Simulation summary

- gas-phase reaction MoOCl4 + Si(OH)(CH3)(OSiH3)2 → Mo(OSi(CH3)(OSiH3)2)(OH)Cl4, second reactant: a molecular model of a silanol beside a methyl; surface modeled: a low-k organosilicate: transition-state theory with Eckart tunneling on PBE0-D3(BJ)//ωB97X-D3(BJ) (ωB97X-V for some structures) (remark: not checked against measurements) log10 of the rate constant in cm³ molecule⁻¹ s⁻¹ (100 °C, high-pressure limit) -27.8, log10 of the rate constant in cm³ molecule⁻¹ s⁻¹ (200 °C, high-pressure limit) -25.5, log10 of the rate constant in cm³ molecule⁻¹ s⁻¹ (300 °C, high-pressure limit) -24.0, log10 of the rate constant in cm³ molecule⁻¹ s⁻¹ (400 °C, high-pressure limit) -22.9